DFT results

With r2SCAN + SOC, we obtain for In2O6Zn3 [P21/m] a valence spin splitting of 0.00 meV, a valence spin splitting coefficient α of 0.00 eV Å, a conduction spin splitting of 0.00 meV and a conduction spin splitting coefficient α of 0.00 eV Å.